LiMnVO<sub>4</sub> (Cmcm) (temperature: 300, grain: 50, mass of: Li, mass: 63.5) was studied in Boltzmann equation in PET-OMat, on a structure that the potential relaxed and DFT didn't, with Li's mass set to 63.5, where its mean lattice thermal conductivity in grains of 50 nm at 300 K by the Boltzmann equation in a learned potential, with one element's mass changed equals 1.96 W/(m K).